{"formula": "indium aluminum oxide InAlO3", "sg": "R3c", "xc": "GGA-PBEsol", "remark": "doubtful", "hole effective mass m_h* harmonically averaged over directions [m0]": 2.712}
{"formula": "manganese iron silicide MnFe2Si", "sg": "Fm-3m", "case": "(110)-oriented surface, 5.8 Å slab", "xc": "LDA", "mean distance to the closest neighbouring atom [Å]": 2.320, "distance between the top and bottom atomic planes of the slab [Å]": 3.946, "minimum distance between any two atoms [Å]": 2.277}
{"formula": "ordered AlAs0.5Sb0.5", "sg": "R3m", "case": "(11-20)-oriented surface, 4.2 Å slab", "xc": "GGA-PBE", "IP [eV]": 5.4}
{"formula": "NaCl-type LuSe", "case": "(110)-oriented surface, 3.9 Å slab", "xc": "PET-OMat-S (machine-learned potential)", "surface energy γ [J m⁻²]": 0.7}